{"compound": "pyrochlore Nd₂Pt₂O₇", "method": "hybrid DFT (HSE06)", "a-axis lattice thermal conductivity at room temperature (BTE, HSE06) [W/m·K]": 14.25, "lattice thermal conductivity along the b axis at room temperature from the Boltzmann transport equation with HSE06 [W/m·K]": 14.25, "κL,c (300 K, BTE, HSE06) [W/m·K]": 14.25, "Λ50 at room temperature (phonon BTE, HSE06) [nm]": 147.8, "κL,avg (300 K, isotopically pure, BTE, HSE06) [W/m·K]": 14.44, "four-phonon scattering fraction for heat-carrying phonons at room temperature (BTE, HSE06) [%]": 5.3}
{"compound": "rosiaite-type strontium metaantimonate", "method": "hybrid DFT (HSE06)", "a-axis lattice thermal conductivity at room temperature (BTE, HSE06) [W/m·K]": 13.61, "lattice thermal conductivity along the b axis at room temperature from the Boltzmann transport equation with HSE06 [W/m·K]": 13.61, "κL,c (300 K, BTE, HSE06) [W/m·K]": 5.03, "Λ50 at room temperature (phonon BTE, HSE06) [nm]": 38.6, "κL,avg (300 K, isotopically pure, BTE, HSE06) [W/m·K]": 10.83, "four-phonon scattering fraction for heat-carrying phonons at room temperature (BTE, HSE06) [%]": 5.5}
{"compound": "monoclinic ZrVO₄", "space_group": "P2/c", "method": "hybrid DFT (HSE06)", "remark": "without scattering by spins", "a-axis lattice thermal conductivity at room temperature (BTE, HSE06) [W/m·K]": 8.98, "lattice thermal conductivity along the b axis at room temperature from the Boltzmann transport equation with HSE06 [W/m·K]": 5.75, "κL,c (300 K, BTE, HSE06) [W/m·K]": 10.05, "κL,avg (300 K, isotopically pure, BTE, HSE06) [W/m·K]": 8.35, "κL along the highest-κL direction (BTE, HSE06, 300 K) [W/m·K]": 10.23}
{"compound": "FeSi-type RuGe", "method": "hybrid DFT (HSE06)", "a-axis lattice thermal conductivity at room temperature (BTE, HSE06) [W/m·K]": 11.66, "lattice thermal conductivity along the b axis at room temperature from the Boltzmann transport equation with HSE06 [W/m·K]": 11.66, "κL,c (300 K, BTE, HSE06) [W/m·K]": 11.66, "Λ50 at room temperature (phonon BTE, HSE06) [nm]": 41.3, "κL,avg (300 K, isotopically pure, BTE, HSE06) [W/m·K]": 12.38, "four-phonon scattering fraction for heat-carrying phonons at room temperature (BTE, HSE06) [%]": 3.7}
{"compound": "monoclinic CaCoSi₂O₆", "space_group": "C2/c", "method": "hybrid DFT (HSE06)", "remark": "without scattering by spins", "a-axis lattice thermal conductivity at room temperature (BTE, HSE06) [W/m·K]": 5.21, "lattice thermal conductivity along the b axis at room temperature from the Boltzmann transport equation with HSE06 [W/m·K]": 4.73, "κL,c (300 K, BTE, HSE06) [W/m·K]": 8.45, "κL,avg (300 K, isotopically pure, BTE, HSE06) [W/m·K]": 6.23, "κL along the highest-κL direction (BTE, HSE06, 300 K) [W/m·K]": 8.69}
{"compound": "orthorhombic PbCd₂O₄", "space_group": "Imma", "method": "hybrid DFT (HSE06)", "a-axis lattice thermal conductivity at room temperature (BTE, HSE06) [W/m·K]": 8.51, "lattice thermal conductivity along the b axis at room temperature from the Boltzmann transport equation with HSE06 [W/m·K]": 10.67, "κL,c (300 K, BTE, HSE06) [W/m·K]": 9.10, "Λ50 at room temperature (phonon BTE, HSE06) [nm]": 117.3, "κL,avg (300 K, isotopically pure, BTE, HSE06) [W/m·K]": 9.51, "four-phonon scattering fraction for heat-carrying phonons at room temperature (BTE, HSE06) [%]": 7.0}